Calculated properties

gaseous Cu(NEtMe) (name: (ethylmethylamido)copper) was studied in ωB97M-V//ωB97X-D3(BJ) (remark: not checked against measurements), where its IP_vert equals 6.88 eV, its adiabatic ionization potential equals 6.60 eV, its vertical electron affinity equals 0.67 eV, its adiabatic electron affinity equals 0.78 eV and its vertical electron detachment energy of the anion equals 0.86 eV. gaseous Rh(SiH3)(CO)3 (name: tricarbonyl(silyl)rhodium) was studied in r²SCAN-D4//ωB97X-D3(BJ) (remark: not checked against measurements), where its IP_vert equals 8.70 eV, its adiabatic ionization potential equals 8.28 eV, its vertical electron affinity equals 1.42 eV, its adiabatic electron affinity equals 1.94 eV and its vertical electron detachment energy of the anion equals 2.54 eV. Within ωB97M-V//ωB97X-D3(BJ), gaseous VO2F (name: fluorodioxovanadium) (remark: not checked against measurements; the double hybrid and the other functionals disagree) is found to have an IP_vert of 11.89 eV and an adiabatic ionization potential of 11.40 eV. Within ωB97M-V//ωB97X-D3(BJ), gaseous NbCl5(CO) (name: carbonylpentachloroniobium) (remark: not checked against measurements) is found to have an IP_vert of 10.94 eV, an adiabatic ionization potential of 10.00 eV, a vertical electron affinity of 3.01 eV, an adiabatic electron affinity of 3.47 eV and a vertical electron detachment energy of the anion of 3.83 eV. Within ωB97M-V//ωB97X-D3(BJ), gaseous IrMeF (name: fluoro(methyl)iridium) (remark: not checked against measurements; a ground state's spin is unsure) is found to have an IP_vert of 9.09 eV, an adiabatic ionisation energy to the rearranged cation of 8.71 eV, a vertical electron affinity of 1.52 eV and a VDE of the anion after isomerisation of 2.38 eV. Within B2GP-PLYP-D3(BJ)//ωB97X-D3(BJ), gaseous AlH(OH2) (name: aquahydridoaluminium) (remark: not checked against measurements; a structure keeps a stray imaginary mode) is found to have an IP_vert of 6.99 eV, an adiabatic ionization potential of 6.70 eV and an adiabatic EA with the anion optimized to a complex of weakly interacting fragments of 0.17 eV. Within B2GP-PLYP-D3(BJ)//ωB97X-D3(BJ), gaseous B(SH)2 (name: bis(sulfanyl)boron) (remark: not checked against measurements) is found to have an IP_vert of 8.02 eV, an adiabatic ionization potential of 6.90 eV, a vertical electron affinity of 0.44 eV, an adiabatic electron affinity of 1.05 eV and a vertical electron detachment energy of the anion of 1.51 eV. gaseous PEt2 (name: diethylphosphorus) was studied in CCSD(T)//ωB97X-D3(BJ) (remark: not checked against measurements), where its IP_vert equals 7.94 eV, its adiabatic ionization potential equals 7.46 eV, its vertical electron affinity equals 0.65 eV, its adiabatic electron affinity equals 0.82 eV and its vertical electron detachment energy of the anion equals 0.87 eV. Within CCSD(T)//ωB97X-D3(BJ), gaseous InH2(NMe3) (name: dihydrido(trimethylamine)indium) (remark: not checked against measurements) is found to have an IP_vert of 6.34 eV, an adiabatic ionization potential of 5.42 eV, a vertical electron affinity of 0.33 eV, an adiabatic electron affinity of 0.88 eV and a vertical electron detachment energy of the anion of 1.32 eV. gaseous TaO2I (name: iododioxotantalum) was studied in PBE0-D3(BJ)//ωB97X-D3(BJ) (remark: not checked against measurements), where its IP_vert equals 10.03 eV, its adiabatic ionization potential equals 9.74 eV and its adiabatic electron affinity equals 2.77 eV. Within ωB97M-V//ωB97X-D3(BJ), gaseous Si(O)H (name: hydridooxosilicon) (remark: not checked against measurements) is found to have an IP_vert of 9.74 eV, an adiabatic ionisation energy to the rearranged cation of 6.01 eV, a vertical electron affinity of 1.78 eV, an adiabatic electron affinity of 2.03 eV and a vertical electron detachment energy of the anion of 2.14 eV. gaseous SnF4(SMe2) (name: (dimethyl sulfide)tetrafluorotin) was studied in B2GP-PLYP-D3(BJ)//ωB97X-D3(BJ) (remark: not checked against measurements), where its IP_vert equals 10.89 eV, its adiabatic ionization energy (cation is a weakly bound complex of fragments) equals 9.28 eV, its vertical electron affinity equals 0.48 eV, its adiabatic electron affinity equals 1.75 eV and its vertical electron detachment energy of the anion equals 3.15 eV. Within CCSD(T)//ωB97X-D3(BJ), gaseous SnOCl (name: chlorooxotin) (remark: not checked against measurements) is found to have an IP_vert of 10.31 eV, an adiabatic ionisation energy to the rearranged cation of 8.65 eV, a vertical electron affinity of 3.04 eV, an adiabatic electron affinity of 3.41 eV and a vertical electron detachment energy of the anion of 3.72 eV. gaseous SiHClI2 (name: chlorodiiodosilane) was studied in r²SCAN-D4//ωB97X-D3(BJ) (remark: this method's mean absolute error is over its lab check's limit), where its IP_vert equals 9.30 eV. gaseous HfMeF3 (name: trifluoro(methyl)hafnium) was studied in ωB97M-V//ωB97X-D3(BJ) (remark: not checked against measurements), where its IP_vert equals 11.02 eV, its adiabatic ionization potential equals 10.04 eV, its adiabatic electron affinity equals 0.07 eV and its vertical electron detachment energy of the anion equals 1.48 eV. gaseous VOF3 (name: trifluorooxovanadium) was studied in r²SCAN-D4//ωB97X-D3(BJ) (remark: not checked against measurements), where its IP_vert equals 13.49 eV, its adiabatic ionization potential equals 12.67 eV, its vertical electron affinity equals 1.32 eV, its adiabatic electron affinity equals 2.25 eV and its vertical electron detachment energy of the anion equals 2.88 eV.